DFT results

compound & case & theory & remark & result \\
\hline
antiparallel BL PtS$_2$ in the AbC AcB → AbC BaC sliding transition & under 1 GPa of vertical compressive stress, atomic planes lettered upward, capitals mark anions & optB86b-vdW & not checked against measurements; this method probably binds layers somewhat too strongly & sliding barrier 33.91 meV per unit cell; sliding barrier per area 3.118 meV/Å² \\
a parallel bilayer of WSi2N4 sliding from AbBcBbA BcCaCcB to AbBcBbA CaAbAaC stacking & under a vertical pressure of 8 GPa, sites lettered from the bottom, anions in capitals & rev-vdW-DF2 & not checked against measurements; this method probably binds layers somewhat too strongly & sliding barrier 38.83 meV per unit cell; sliding barrier per area 5.299 meV/Å² \\
untwisted (0°) bilayer GaS under in-plane interlayer translation from AbbA BccB to AbbA CaaC & under 2 GPa of vertical compressive stress, atomic planes lettered upward, capitals mark anions & optB86b-vdW & not checked against measurements; this method probably binds layers somewhat too strongly & sliding barrier 28.59 meV per unit cell; sliding barrier per area 2.558 meV/Å² \\
bilayer of WSSe (S-W-Se from the bottom) on WSSe (Se-W-S from the bottom) sliding from AbA BcB to AbA CaC stacking & under 2 GPa of vertical compressive stress, atomic planes lettered upward, capitals mark anions & rev-vdW-DF2 & not checked against measurements; sensitive to the choice of valence shells & sliding barrier 29.02 meV per unit cell; sliding barrier per area 3.205 meV/Å²; peak interlayer shear stress 864 MPa \\